Calculated properties

Q: What does r2SCAN+rVV10 give for a slab model of the orthorhombic Pca21 Hf0.5Zr0.5O2 (001) surface (free-standing, 6 cation layers) (polar axis c, Hf and Zr in alternate planes, 1×2 cell, with 2 × (OH⁻ added on the positive face and H⁺ added on the negative face), doped with 1 Si for Hf per 53 Å² cell, dopants in the outermost cation layer at the polarization's negative face) (remark: this method missed its lab check; includes a lasting rearrangement of the host; the doped film is only metastable with the dopants in the middle)?
A: The segregation energy, E(Si at this site) − E(Si at slab center) is -1.971 eV per Si.